Simulation summary

- Pd4Sn3 (space group I4/mmm): r²SCAN Im ε_inter at ħω = 3 eV 8.7, Im ε_inter at ħω = 5 eV 9.3
- Na3Sr3TcO8 (space group R-3m): r²SCAN shortest Tc–O distance 1.89 angstrom, shortest Sr–O distance 2.41 angstrom, shortest Na–O distance 2.47 angstrom
- ordered In0.125Ga0.875Sb (space group F-43m): r2SCAN+rVV10 In 5s PDOS per atom integrated over occupied states 1.1, barycentre of the filled part of the In 5s band referenced to the valence band edge Ev -6.15 eV, In 5p PDOS per atom integrated over occupied states 1.9, Ga 4s PDOS per atom integrated over occupied states 1.2, barycentre of the filled part of the Ga 4s band referenced to the valence band edge Ev -7.02 eV, Ga 4p PDOS per atom integrated over occupied states 2.0
- Ni3Zn2 (space group R-3m): r²SCAN reflectance dip wavelength 400 nm, dip reflectance 38 %